Computed values

We ran HSE06 on the Si dangling bond with one back bond each to Ge, O and Si near the SiO2/Si0.5Ge0.5(001) interface (Si0.5Ge0.5 strained to Si) (0.7 Å into the Si0.5Ge0.5 from interface 2, total charge 0, reaction: Si• + HF → Si-F + H) (remark: one path at one site in one model; the released atom ends up bonded, not free; an end point may not be fully relaxed; the path dips below its end; not checked against measurements) and found that its relative energy of the final state (zero: separated neutral dangling bond and HF gas molecule) is -0.40 eV.